First-principles data

Calculations on MoO₃ [Pmc2₁] with HSE06 with independent particles, at long wavelengths yield a HSE06 independent-particle birefringence in the long-wavelength limit of 0.259 and a n(0) (HSE06, IPA) of 2.26. Measurements on MoO3 (Pnma) find a refractive index of 2.3.